compound  symmetry  theory  G_Hill [GPa]  isotropic Young's modulus in the Voigt–Reuss–Hill (VRH) scheme [GPa]  single-crystal elastic constant C11 [GPa]  single-crystal elastic constant C12 [GPa]  single-crystal elastic constant C13 [GPa]  single-crystal elastic constant C33 [GPa]
intermetallic FeCoNi2  R-3m  EAM (force field)  62.62  166.1  283.6  115.3  83.49  305.0
Sn4Ge7Si  P3m1  GFN1-xTB (tight binding)  16.00  44.39  78.75  56.99  51.49  117.7